Compound & Symmetry & System & Method & Electron affinity (EA) [eV] \\
\hline
WSeTe & P$\bar{3}$m1 & nanosheet, thickness of 4 layers & DFT (LDA) & 3.72 \\